C3 La2 Ta2 (101) surface (C2/m, monoclinic); r2SCAN; work function: 2.87 eV
B4 La1 Re1 (211) surface (Pbam, orthorhombic); r²SCAN+rVV10; work function: 3.68 eV
Au1 Hg2 (0001) surface (P6_3/mmc, hexagonal); r²SCAN+rVV10; work function: 4.33 eV
Ra2N (P-3m1), (01-12) surface; r²SCAN+D4; work function: 2.07 eV
As1 Sb1 Sc2 (110) surface (P4/nmm, tetragonal); r2SCAN; work function: 4.33 eV
Co1 Tc3 (0001) surface (P6_3/mmc, hexagonal); r2SCAN; work function: 4.96 eV
CaBe2Ge2-type LaNi2As2 (111) surface, ISPIN = 1; r2SCAN; work function: 3.97 eV
Ag1 Te3 (211) surface (Im-3m, cubic); r²SCAN+rVV10; work function: 4.81 eV
Au2 Cu1 Zr6 (010) surface (Fmmm, orthorhombic); r2SCAN; work function: 3.94 eV
N6 Pb2 Sc5 Zr2 (0001) surface (P6_3/mmc, hexagonal); r²SCAN+rVV10; work function: 4.78 eV
C4 Ir1 Yb3 (111) surface (C2/m, monoclinic); r²SCAN+rVV10; work function: 3.21 eV
Ni2 Th1 Y2 (001) surface (C2/m, monoclinic); r2SCAN; work function: 3.24 eV
ZrGaAl2 (P4/mmm), (112) surface; r2SCAN; work function: 4.13 eV
Heusler ScPt2Al (110) surface; r2SCAN; work function: 4.10 eV
As4 Hf5 (01-11) surface (P-3m1, trigonal); r2SCAN; work function: 4.12 eV
Cs2Au (P63/mmc), (11-28) surface; r²SCAN+rVV10; work function: 1.96 eV
Cs2 Pd1 Tl2 (102) surface (I4/mmm, tetragonal); r²SCAN+rVV10; work function: 2.06 eV
La5 Se1 Sn3 (10-12) surface (P6_3/mcm, hexagonal); r²SCAN+rVV10; work function: 2.67 eV
CoCu4Ge (P21/m), (10-1) surface; r2SCAN; work function: 4.48 eV
Bi1 Cd2 Pb3 (103) surface (I4_1/amd, tetragonal); r2SCAN; work function: 3.96 eV
Re1 Ti1 (211) surface (Pm-3m, cubic); PBEsol; work function: 4.13 eV
ZrGeSi (Cmcm), (021) surface; PBEsol; work function: 4.67 eV
CoNi2 (Immm), (013) surface; r2SCAN; work function: 4.94 eV
Co1 Ga2 Li1 (111) surface (Fm-3m, cubic); r²SCAN+rVV10; work function: 3.54 eV
C3 Ga1 Mo2 Ti2 (10-12) surface (P6_3/mmc, hexagonal); r2SCAN; work function: 3.86 eV
W2FeOsGe2 (P-4m2), (112) surface, no spin; r2SCAN; work function: 4.64 eV
Si1 Ta1 Zr1 (001) surface (I4/mmm, tetragonal); r2SCAN; work function: 3.05 eV
Ge6 Pt11 (116) surface (P-4m2, tetragonal); r2SCAN; work function: 5.06 eV
N1 Zr1 (10-11) surface (P6_3/mmc, hexagonal); r2SCAN; work function: 3.07 eV [lab value: N1 Zr1 (Fm-3m): work function = 3.9 eV]
Ni5 Pt3 (0001) surface (R-3m, rhombohedral); r2SCAN; work function: 5.28 eV
Ge4 K2 Pt3 (001) surface (I4/mmm, tetragonal); r²SCAN+rVV10; work function: 1.77 eV
Ge1 O4 Pt1 (100) surface (Cmmm, orthorhombic); r2SCAN; work function: 6.69 eV